{"formula": "non-crystalline SiO2 with 4.1 surface OH groups per square nanometer", "case": "reaction O-H* + CCTBA → O-Co2(CO)6(C6H10·H)* (CCTBA = dicobalt hexacarbonyl tert-butylacetylene), cell footprint 1.45 nm²", "xc": "rev-vdW-DF2//r2SCAN+rVV10", "remark": "r2SCAN+rVV10 missed its lab check on barriers; one patch of a glass that a learned potential made; the reference surface relaxed to a lower form; the slab has a lower form", "transition-state energy (relative to the separated reactants) [eV]": 0.47}